We ran HSE06 on r2SCAN geometries on an O atom (bonded to 2 In and 1 Ga; 2.83 Å from the defect) at an O vacancy holding one H (charge +1; as H on metal; the missing O was bonded to 2 In and 1 Ga; nearest metals Ga at 2.0 Å, In at 2.4 Å, In at 2.7 Å, In at 3.1 Å and In at 3.3 Å) in non-crystalline In–Ga–Zn oxide with [In]:[Ga]:[Zn] = 10:1:1 (remark: such values missed their lab check; a learned potential made the glass) and found that its electric quadrupole coupling constant C_Q of the O-17 nucleus is 4.54 MHz.
We ran PBE0-D3(BJ)//ωB97X-D3(BJ) on gaseous MoCpI(CO)2 and found that its relative energy of the triplet state (singlet taken as zero) is 4.8 kJ/mol.
We ran rev-vdW-DF2 on the decomposition of surface-bound AlH(CH3)2F to surface-bound AlH(CH3)F and CH3 on aluminum-terminated Al3Ta(110) (remark: this method missed its lab check) and found that its forward activation barrier from the adsorbed reactant is 0.83 eV.
We ran HSE06 on r2SCAN geometries on Al diffusing interstitially in Nb2N (P-31m, #162) (remark: not checked against measurements; a hybrid on so coarse a k-mesh is unreliable in a metal) and found that its E_m in the (001) plane is 2.11 eV.